fcc Rh(111) / Si-terminated fluorite NiSi2(111) junction, bottom layer named first, 13:7 surface-cell coincidence, residual strain ≤ 2%, close-packed rows at 5° to those of the preceding crystal by r2SCAN + Landauer transport (remark: this method missed its lab check on sharp joins of pure metals; an idealized interface; it has moments that may be an artifact) => specific resistance 2.53 fΩ m², mean reflection coefficient for electrons arriving from the bottom Rh layer 87.0 %, averaged electron reflection probability from the overlying NiSi2 side 55.9 %, Landauer conductance per unit area 0.2822 ×10¹⁵ S/m²
asymmetric 48.9° grain boundary (1 -4 0)/(-10 -2 7) (Σ51) in fcc Cu by LAK + Landauer transport (remark: the same calculation in r2SCAN missed its lab check) => specific resistance 0.204 fΩ m², R̄ (incident from (1 -4 0) grain) 18.0 %, R̄ (incident from (-10 -2 7) grain) 19.8 %, Landauer conductance per unit area 0.9292 ×10¹⁵ S/m²
W/W2B/W trilayer of bcc W(110) and approximately 10 Å of W2B quenched from the melt, mean across 3 small structures, listed from the bottom, parallel close-packed rows by r2SCAN + Landauer transport (remark: this method missed its lab check on sharp joins of pure metals; a learned potential made the glass; the film has reacted with the leads) => specific resistance 3.03 fΩ m²
the bcc Mo(001) / fcc Ir(001) junction, listed from the bottom up, matched at 10:13 surface cells, strained by up to 0.8%, each crystal's close-packed rows turned from the last one's by 15° by r2SCAN + Landauer transport (remark: this method missed its lab check; an idealized interface; it has moments that may be an artifact) => specific resistance 1.41 fΩ m², mean reflection coefficient for electrons arriving from the bottom Mo layer 61.2 %, mean reflection coefficient for electrons arriving from the top Ir layer 75.6 %, Landauer conductance per unit area 0.4845 ×10¹⁵ S/m²
L10 TiAl(101) / 4 atomic planes of hcp Ru(0001) / L10 TiAl(101) junction, lowest layer first, 2D unit cells matched 2:4:2, largest strain 2.7%, close-packed atomic rows parallel, two aligned leads by r2SCAN + Landauer transport (remark: this method missed its lab check on sharp joins of pure metals; an idealized interface; may not be converged; its magnetic state is unsure) => specific resistance 1.79 fΩ m², mean probability of electron backscattering at the interface 60.4 %, Landauer conductance per unit area 0.3377 ×10¹⁵ S/m²
fcc Rh(111)/B/fcc Rh(111) junction with 12.4 B atoms per nm², bottom to top, close-packed rows parallel, leads twinned by r2SCAN + Landauer transport (remark: this method missed its lab check on sharp joins of pure metals; an idealized interface; it has moments that may be an artifact) => specific resistance 0.739 fΩ m², mean probability of electron backscattering at the interface 61.6 %, Landauer conductance per unit area 0.8339 ×10¹⁵ S/m²
(1 0 11)[010] symmetric tilt GB in C11b-structure MoSi2 by LAK + Landauer transport (remark: the same calculation in r2SCAN missed its lab check on pure metals' clean boundaries; sensitive to the cell, as the crystal has few channels) => specific resistance 14.3 fΩ m², mean probability of electron backscattering at the interface 61.1 %, Landauer conductance per unit area 0.04289 ×10¹⁵ S/m²
the bcc Mo(110) / 3.6 H atoms per nm² / bcc Mo(110) junction, listed from the bottom up, close-packed rows parallel by PBEsol + Landauer transport (remark: the same calculation in r2SCAN missed its lab check on sharp joins of pure metals; an idealized interface) => specific resistance 0.0978 fΩ m², mean probability of electron backscattering at the interface 10.5 %, Landauer conductance per unit area 1.072 ×10¹⁵ S/m²